Calculations on zinc-blende GaSb with TPSS yield a volume of 29.4 Å³ per atom.
With SCAN, we obtain for Ba2YCu3O8 in P4/mmm, #123 a density of states within about 0.4 eV of the Fermi level of 0.415 states/eV per atom.
With WC, we obtain for FeNiB in Fmmm (-1% biaxial strain in the (010) plane) a density of states within about 0.2 eV of the Fermi level of 0.822 states/eV per atom, a spin polarisation near the Fermi level of -11.09 % and a largest spin moment on one atom of 1.729 μB.
Calculations on B2 CoAl (-0.5% biaxial strain parallel to (001)) with EAM (force field) (remark: without LO-TO splitting) yield a top optical phonon of 293 cm⁻¹.